Simulation summary

PBE predicts that W2In2PC in #38 (on the lattice of W2In2BC) (remark: doubtful: the k-mesh, or the interpolation on it, may be too coarse) has a density of states N(E) averaged over approximately EF ± 0.2 eV of 0.457 states/eV per atom. PW91 predicts that MgZnO2 in #5 has a formation enthalpy of -2.12 eV/atom. PBEsol predicts that CdCr2Se4 in Fd-3m (on the lattice of CuCr2Se4) has a largest local magnetic moment (spin contribution) of 2.953 μ_B. rSCAN predicts that Ga2Al3Sb5 in #44 (-0.75% biaxial strain in the (100) plane) has a directionally averaged hole effective mass (harmonic mean) of 0.154 m_e.